[DFT-PBEsol] tetragonal MnNi6Zn in P4/mmm, tetragonal, substitutional Al impurity at the Zn site, 1/4 substitution: lattice constant a = 4.967 angstrom, cell length c = 3.501 angstrom, avg. dopant–NN distance (12 neighbors) = 2.484 angstrom, ΔV_atom/V_atom = 0.027 %
[HSE06+D3] monoclinic Sb4STe5 in Cm, monoclinic: mean atomic volume = 31 Å³ per atom